With HSE06 + spin-orbit coupling, we obtain for valence-band holes in Sr2SnSeS3 (Ama2) a Seebeck coefficient S at T = 600 K and doping concentration 1e+18 cm⁻³ of 677 uV/K, a Seebeck coefficient S at T = 600 K and doping concentration 1e+19 cm⁻³ of 479 uV/K, a Seebeck coefficient S at T = 600 K and doping concentration 1e+20 cm⁻³ of 284 uV/K and a Seebeck coefficient S at T = 600 K and doping concentration 1e+21 cm⁻³ of 106 uV/K. With HSE06 + spin-orbit coupling, we obtain for holes in Th3Sb4 (I-43d) a Seebeck coefficient S at T = 600 K and doping concentration 1e+18 cm⁻³ of 23 uV/K, a Seebeck coefficient S at T = 600 K and doping concentration 1e+19 cm⁻³ of 63 uV/K, a Seebeck coefficient S at T = 600 K and doping concentration 1e+20 cm⁻³ of 186 uV/K and a Seebeck coefficient S at T = 600 K and doping concentration 1e+21 cm⁻³ of 74 uV/K.